Q: What does PET-OMat-S (machine-learned potential) give for Ag substituting for Co in Co2B (I4/mcm) (1 in 16)?
A: The substitution energy is 2.4 eV.

Q: What does r2SCAN+rVV10 give for a tungsten-on-niobium substitution (W$_\text{Nb}$) in VTa$_2$NbC$_4$ (R$\bar{3}$m) (1 of 4 replaced)?
A: The substitution energy is 1.7 eV.

Task: estimate the r2SCAN+rVV10 result for a bismuth-on-germanium substitution (Bi$_\text{Ge}$) (site 2 of 3) in IrGe$_4$ (P3$_1$21) (1 of 24 replaced).
Answer: substitution energy 0.7 eV

Task: estimate the PBEsol result for Cr substituting for Zn in Cu2ZnSiS4 (Pmn21) (1 in 4).
Answer: substitution energy 1.4 eV